gas-phase dissociation GaCl(OiPr) → GaCl + OiPr
functional: CCSD(T)//ωB97X-D3(BJ)
remark: not checked against measurements
bond cleavage energy at 0 K: 1.62 eV

polar dissociation of an isolated GeF$_{3}$(NH$_{2}$) molecule to GeF$_{3}$⁻ and NH$_{2}$⁺ by electron impact
functional: CCSD(T)//ωB97X-D3(BJ)
remark: not checked against measurements
0 K thermochemical limit for the reaction: 11.35 eV

gaseous ZrCl3(OiPr)⁻, doublet, anion of: trichloro(isopropoxo)zirconium
functional: ωB97X-D3(BJ)
min. Zr-Cl distance (centre to ligand): 2.448 Å
maximum centre-to-ligand Zr–Cl distance: 2.460 Å
Zr–O interatomic distance: 1.955 Å
narrowest Cl–Zr–Cl angle: 96 °
θ$_{max}$(Cl–Zr–Cl): 137 °
smallest ∠(Cl–Zr–O): 96 °

Ru segregant at the Ti-terminated Cu(111)/TiN(111) coincidence interface, on the most loosely packed Cu site, 0.66 nm²/solute, 4:3 matched surface cells, rotated 30°, TiN strained by -2.4%/-2.4%
functional: r2SCAN
remark: not checked against measurements; an idealized interface, with no sites tried inside the TiN
segregation energy relative to a substitutional site in bulk Cu (negative = favorable segregation): -1.01 eV

a-Al$_{2}$O$_{3}$ with an OH site density of 7.2 sites/nm², tetrakis(dimethylamido)hafnium adsorbed on a full inhibitor layer of bis(dimethylamino)dimethylsilane (bound by SiMe2(NMe2)2 + H* → SiC4H12N* + C2H7N; 1.8 per nm²), less one molecule per cell,, in-plane cell area 1.11 nm²
functional: r2SCAN+rVV10
remark: not checked against measurements; crowded by its periodic images; one patch of a glass that a learned potential made; the slab has a lower form
energy change on adsorption of the intact molecule (negative if bound): -1.51 eV

Ir(111), with a quarter layer of O in fcc hollows (2×2), surface Ir atom (bonded to 9 Ir, and to N of the adsorbate; 1.0 Å below the adsorbate-free surface's top heavy atom; one of 2 alike) beside intact adsorbed Zr(NMe2)4, coverage 0.98 per nm²
functional: PBEsol ΔSCF on r2SCAN+rVV10 geometries
remark: its lab check passed, but had no case like this
Ir 4f7/2 binding energy (referenced to the Fermi level, calibrated to one measured line): 60.47 eV
Ir 4f7/2 chemical shift referenced to the substrate's own Ir 4f7/2 line: -0.33 eV

SiO$_{2}$ on Si(001), model 3, Si dangling bond (backed by three Si, a model of the Pb1 centre) near the interface, 1.1 angstroms inside the silicon from interface 1
functional: HSE06
remark: one site in one model; shallow levels aren't counted
ground-state charge state in the p-type limit (E$_{F}$ at the Si VBM): 1 e
q(E$_{F}$ = E$_{C}$), Si: -1 e

scission of surface-bound CH$_{2}$OH into surface-bound CH$_{2}$ and OH on the Al/Ir termination of IrAl(110)
functional: harmonic transition-state theory on r2SCAN+rVV10//rev-vdW-DF2
remark: the same calculation in rev-vdW-DF2 missed its lab check on barriers
log10 k$_{fwd}$ (s⁻¹) at 200 °C: 8.9
log10 k$_{fwd}$ (s⁻¹) at 300 °C: 9.7
log10 k$_{fwd}$ (s⁻¹) at 400 °C: 10.2
lg(k$_{rev}$/s⁻¹) at 300 °C, site-normalised, unit coverages: 5.3

β-Si3N4(0001) with 6.0 OH and 6.0 NH per nm², etch step (*N)2SiF2 + HF(g) + NH3(g) → (*N)SiF3 + *NH + NH3(g) (HF breaking the Si-N back bond, with NH3 as the proton's relay; once the site has reacted with 1 HF; the site also has a dative bond to *NH2), 1.50 nm² cell
functional: HSE06-D3(BJ)//r2SCAN+rVV10
remark: not checked against measurements; a better way to the gas may need less; the surface is metastable, as it has a lower form
energy required to desorb the volatile reaction product: 0.62 eV

amorphous form of Ga$_{2}$O$_{3}$, O atom (bonded to 3 Ga at 1.81 to 1.92 Å), quenched structure 3, no defects
functional: LAK on r2SCAN geometries
remark: such values missed their lab check; a learned potential made the glass
¹⁷O quadrupolar coupling constant C_Q: 4.08 MHz

a-SiO$_{2}$ with an OH site density of 4.1 sites/nm², reaction O-H* + Ru(EtCp)(dmpd) → O-Ru(EtCp)* + Hdmpd (Ru(EtCp)(dmpd) = (2,4-dimethylpentadienyl)(ethylcyclopentadienyl)ruthenium) at a full inhibitor layer of acetic acid (bound by AcOH + OH* → C2H3O2* + H2O; 3.4 per nm²), 10 Pa gas pressure, 1.45 nm² cell
functional: transition-state theory on optB88-vdW//r2SCAN+rVV10
remark: not checked against measurements; crowded by its periodic images; from a constrained structure, not a true saddle; one patch of a glass that a learned potential made; the slab has a lower form; with estimated vibrations
Arrhenius parameter E$_{a}$ for the rate constant from the adsorbed state at 250 °C: 1.62 eV
log10 of the first-order rate constant for reaction of the adsorbed species, in s⁻¹, at 250 °C: -2.2

borophosphosilicate glass with three B and two P to 14 Si (modelled as Si28B6P4O75), reaction B-O + H2 → B-H + H-O of one molecule with one B-O bond, lowest found in a search over such bonds
functional: PBE0-D3(BJ) on r2SCAN+rVV10 geometries
remark: barely checked against measurements; the glass is a bond-switching model; probably about 0.2 eV too low, to judge by coupled cluster on molecules; the attacked bond doesn't fully break
TS energy (relative to the isolated molecule and bare glass): 0.83 eV

Mo5Si3 in I4/mcm, jump of one host Mo atom into a neighboring Mo vacancy, 3.02 Å jump with fractional vector 0.28, 0.08, 0.25, from the 16k Mo site to the 4b Mo site
functional: PBEsol + a wind-force scattering model
remark: the same calculation in r2SCAN missed its lab check; the calculated sign isn't robust; its sign is often wrong in transition metals
electromigration wind-force coefficient K, Z*$_{wind}$ × ρ, with j parallel to the jump vector (negative = force in the direction of electron flow): 33 uOhm cm

clean TiN(100) surface, C atom (bonded to 3 H and C; one of 3 alike) of intact adsorbed AlEt3, adsorbate coverage of 0.86 per nm²
functional: r2SCAN ΔSCF on r2SCAN+rVV10 geometries
remark: not checked against measurements
initial-state part of the C 1s shift (relative to C bonded to 3 H and C in gaseous AlEt3, after adding the adsorbate-free surface's work function): -0.13 eV

Si(111) surface with each topmost Si atom bonded to one H atom, etch step (*Si)2Si(OH)2 + H2O(g) → (*Si)Si(OH)3 + *SiH (H2O breaking the Si-Si back bond; once the site has reacted with 1 H2O), A$_{cell}$ = 1.15 nm²
functional: r2SCAN+rVV10
remark: not checked against measurements
adsorption energy of the pre-reaction complex (negative if exothermic): -0.48 eV
reaction energy from separated reactants to product: -0.74 eV
energy of reaction from isolated reactants to product at the most favorable site sampled: -0.80 eV

trigonal Te in P3121, O on Te's site
functional: r2SCAN+rVV10
net atomic charge of O from Bader analysis, defect charge state 0: -1.10 e
net atomic charge of O from Bader analysis, defect charge state -2: -1.11 e

Si in place of Co at the CoSi(001) (B20) / TiN(111) (N-terminated) coincidence interface, Γ = 1/1.15 nm⁻² (antisite atoms), 6:15 surface-cell registry, azimuthal rotation 0°, TiN strained 1.5% and -2.4%
functional: PBEsol
remark: the same calculation in r2SCAN missed its lab check; an idealized interface, with no sites tried inside the TiN; the interface was relaxed in a higher electronic state
ΔW$_{sep}$ per antisite (Rice–Wang), antisite on the TiN fracture surface, negative if embrittling: -1.47 eV

Ti substituting for Al at the (211) twin boundary in θ-CuAl2, 1.36 solute atoms/nm²
functional: r2SCAN + Landauer transport
remark: this method missed its lab check on pure metals' clean boundaries; may include another fault beside the boundary; may not be converged
solute-induced increase in specific grain boundary resistance: 0.134 fΩ m²
areal resistance: 1.05 fΩ m²
average reflection probability R: 49.9 %
ballistic Landauer conductance per unit area: 0.4766 ×10¹⁵ S/m²

amorphous InGaZnO4, Ga atom (bonded to 5 O; 3.73 Å from the defect) at an O vacancy (charge +2; the missing O was bonded to 3 In and 1 Zn; nearest metals In at 2.1 Å, Zn at 2.2 Å, In at 2.4 Å, In at 2.9 Å and Ga at 3.0 Å)
functional: r2SCAN
remark: such values missed their lab check; a learned potential made the glass; the sign means little, as η is near 1
⁷¹Ga quadrupole coupling constant (C_Q): -22.1 MHz
EFG asymmetry parameter η: 1

wurtzite GaN with 2.08% Zn on the cation sublattice and 2.08% O on the anion sublattice, no applied stress, one quasirandom Ga$_{47}$ZnN$_{47}$O supercell, lowest-energy route found for polarity inversion of 48 f.u., path unconstrained
functional: r2SCAN
remark: not checked against measurements
switching barrier E$_{b}$: 113.3 meV per formula unit

clean AlAs(110), band of the skeletal bend at C bonded to As and three C (mixed with the C-C stretch of CH3 bonded to C; rock of CH3 bonded to C; the highest in wavenumber of 3 such; 2 modes per cell) at the reacting site after the step AsH2C(CH3)3(g) → AsHC(CH3)3* + H* (at two bonded surface atoms (bare Al and bare As)), 1.4 nm² per periodic cell
functional: rev-vdW-DF2
remark: the product may have lower forms
intensity-weighted mean harmonic frequency: 1197 cm^-1

HfO$_{2}$/SiO$_{2}$ on Si$_{0.75}$Ge$_{0.25}$(001) pseudomorphically strained to Si, interstitial H (charge -1; 1.4 Å into the amorphous SiO2 from the Si0.75Ge0.25/SiO2 interface at the channel's upper face; nearest its centre are H at 0.0 Å, Si at 1.5 Å and O at 2.4 Å) in a stack
functional: PBEsol on HSE06 geometries
remark: atoms' shifts narrowly missed their lab check; one small model of the interface; the alloy is an ordered stand-in
initial-state O 1s BE with the defect minus that without it, for one atom 4.1 Å from the defect center: -0.17 eV
initial-state Si 2p BE with the defect minus that without it, for one atom 4.2 Å from the defect center: -0.19 eV
initial-state O 1s BE with the defect minus that without it, for one atom 4.2 Å from the defect center: 0.00 eV

aqueous half-reaction [MnF3(H2O)3] + e⁻ ⇌ [MnF3(H2O)3]⁻
functional: r2SCAN-D4/SMD//B3LYP-D4 with no outer waters and a literature proton hydration energy
remark: the same calculation in ωB97M-V/SMD missed its lab check; the method's mean absolute error on like measurements is 0.26 V
E° vs SHE: -0.41 V

MoBr$_{4}$(g) + 2 Al(CH$_{3}$)$_{3}$(g) → Mo(s) + 2 Al(CH$_{3}$)Br$_{2}$(g) + 2 C$_{2}$H$_{6}$(g)
functional: CCSD(T) with measured sublimation enthalpies
change in enthalpy on reaction, ΔH, at 298 K: -5.68 eV